First-principles data

| Compound | Symmetry | Case | Method | Vacuum work function [eV] |
|---|---|---|---|---|
| Ti₄Mn₂CoSn (011̄2) | R3̄m | - | r²SCAN | 3.3 |
| Ta₆NiOs (211) | Pm3̄ | no spin | r²SCAN | 4.0 |
| Ir₃Si₂ (112̄0) | P3̄m1 | - | r²SCAN | 5.1 |
| hexagonal Ni₂In (101̄1) | P6₃/mmc | no spin | r²SCAN | 4.4 |
| VPt₈ (301) | I4/mmm | - | GGA-PBEsol | 5.6 |
| RbLa₄InTe₄ (113) | P2/m | - | r2SCAN+rVV10 | 3.2 |
| Ni₂GaSi (011) | P2₁/m | no spin | GGA-PBEsol | 4.4 |
| Ti₂CN (001) | I4₁/amd | - | r²SCAN | 3.4 |
| PtIn (221) | Pm3̄m | - | r²SCAN | 4.4 |
| LiMgPt₂ (331) | Fm3̄m | - | r²SCAN | 4.1 |
| Ca₃Mg₂As₃ (101̄2) | P6₃/mcm | - | r2SCAN+rVV10 | 3.6 |
| NiPd2Te2 | Ibam | (010) surface, no spin | r²SCAN | 4.6 |